Calculated properties

DFT (PBEsol) predicts that calcium yttrium lead hydride (Ca₂YPbH₄) (P4/mmm, no. 123) has a room-temperature resistivity of 20.1 uOhm cm.